DFT results

S monovacancy in a freestanding 2H-phase MoS₂ monolayer
functional: r²SCAN+rVV10
equilibrium charge state at midgap: 0.00 e

substrate-free 1L-GaTe with one adsorbed Te atom
functional: hybrid DFT (HSE06)
remark: a charge is only barely stable
equilibrium charge state at midgap: 0.00 e
largest stable q (signed): 1 e
lowest thermodynamically stable charge state: 0.00 e

Sn adatom defect on a suspended 1T-SnS₂ monolayer
functional: rev-vdW-DF2
equilibrium charge state at midgap: 1 e

substitutional Ni on the Se site in freestanding 2H-WSe₂ monolayer
functional: hybrid DFT (HSE06)
equilibrium charge state at midgap: 0.00 e
largest stable q (signed): 1 e
lowest thermodynamically stable charge state: -1 e

CH incorporated substitutionally on the selenium sublattice of a free-standing InSe monolayer
functional: dielectric-dependent range-separated hybrid r²SCAN
equilibrium charge state at midgap: -1 e
largest stable q (signed): 1 e
lowest thermodynamically stable charge state: -1 e

vacancy of As in free-standing monolayer arsenene (buckled honeycomb)
functional: r²SCAN+rVV10
equilibrium charge state at midgap: 0.00 e

Fe on Hf's site in free-standing monolayer 1T-HfS2
functional: dielectric-dependent range-separated hybrid r²SCAN
equilibrium charge state at midgap: -1 e
largest stable q (signed): 2 e
lowest thermodynamically stable charge state: -2 e

H-for-S substitution in a freestanding 1T-phase PtS₂ monolayer
functional: dielectric-dependent range-separated hybrid r²SCAN
equilibrium charge state at midgap: 0.00 e
largest stable q (signed): 1 e
lowest thermodynamically stable charge state: -1 e

substitutional Se on the S site in freestanding GaS monolayer
functional: rev-vdW-DF2
equilibrium charge state at midgap: 0.00 e

atomic antimony adsorbed on a freestanding buckled honeycomb monolayer of antimony
functional: rev-vdW-DF2
equilibrium charge state at midgap: 0.00 e

Si on Te's site in free-standing monolayer 2H-MoTe2
functional: hybrid DFT (HSE06)
equilibrium charge state at midgap: 0.00 e
largest stable q (signed): 0.00 e
lowest thermodynamically stable charge state: -1 e

Ti adsorbed on free-standing single-layer h-BN
functional: rev-vdW-DF2
equilibrium charge state at midgap: 0.00 e

vacancy on an outer site of N in free-standing monolayer MoSi2N4
functional: rev-vdW-DF2
equilibrium charge state at midgap: 0.00 e

Zn on Sn's site in free-standing monolayer SnO
functional: r²SCAN+rVV10
remark: a further charge may be stable
equilibrium charge state at midgap: 0.00 e

substitutional Cl on the S site in freestanding 2H-WS₂ monolayer
functional: hybrid DFT (HSE06)
equilibrium charge state at midgap: 1 e
largest stable q (signed): 1 e
lowest thermodynamically stable charge state: 0.00 e

substrate-free 1L 1T-PtSe₂ containing an intralayer H interstitial
functional: hybrid DFT (HSE06)
remark: a charge is only barely stable
equilibrium charge state at midgap: 0.00 e
largest stable q (signed): 1 e
lowest thermodynamically stable charge state: -1 e